{"formula": "Mg3RhAg", "sg": "Cmcm", "xc": "SCAN", "electronic DOS in a window of about ±0.4 eV centered on the Fermi energy [states/eV per atom]": 0.373}
{"formula": "Sc3GaO6", "sg": "R-3", "case": "substitutional Ge impurity at the Ga site (site 1 of 2), 1 in 4", "xc": "r²SCAN", "ΔE_sub [eV]": 3.07}
{"formula": "Mg6CoSn2", "sg": "P-62m", "case": "substitutional Al impurity at the Mg site (13-fold site), 1 in 18", "xc": "HSE", "electronic DOS in a window of about ±0.4 eV centered on the Fermi energy [states/eV per atom]": 0.305}
{"formula": "Sn3PtS4Se4", "sg": "Pm", "case": "Sb substituting for Sn (next to 3 S and 3 Se), 1 in 6", "xc": "PET-OMat-S+D3(BJ) (machine-learned potential)", "ΔE_sub [eV]": 0.87}
{"formula": "K2CdGeSe4(100) surface", "sg": "I-42m", "case": "7.9 Å film", "xc": "r²SCAN", "electron affinity χ [eV]": 3.44}
{"formula": "ordered Ba0.5Ca0.5Te", "sg": "R-3m", "xc": "r²SCAN", "cell parameter a [Å]": 4.750, "c [Å]": 23.36, "ρ [g/cm3]": 4.721, "⟨dNN⟩ [Å]": 3.310, "mean Ca–neighbor distance (6 nearest neighbors) [Å]": 3.254}
{"formula": "AgPS4", "sg": "P-1", "case": "neutral S vacancy (site 2 of 4), 36-atom cell, from the pure elements", "xc": "r²SCAN+D4", "remark": "doubtful", "formation energy E_f [eV]": 0.90}
{"formula": "Sc3Ru2IrAl3", "sg": "P-62m", "case": "(10-10) surface, 11.7 Å film", "xc": "r²SCAN", "vacuum work function [eV]": 3.44}
{"formula": "Ba2MgAu6Al(10-10) surface", "sg": "R-3m", "case": "7.9 Å film", "xc": "DFT-LDA", "electronic DOS in a window of about ±0.2 eV centered on the Fermi energy [states/eV per atom]": 0.376}
{"formula": "SrAgBi(11-20) surface", "sg": "R-3m", "case": "10.0 Å film", "xc": "GGA-PBEsol", "surface formation energy [J/m²]": 0.62}
{"formula": "Al2GeS(110) surface", "sg": "I-42d", "case": "7.9 Å film", "xc": "DFT-LDA", "remark": "doubtful: it includes the strain energy of another functional's geometry", "surface formation energy [J/m²]": 0.83}
{"formula": "ordered InSe0.75S0.25", "case": "substitutional Ga impurity at the In site (site 1 of 4) in a sheet, 12.5% Ga", "xc": "HSE", "calculated largest gap near EF [eV]": 2.333, "calculated E_LUMO − E_HOMO [eV]": 2.333}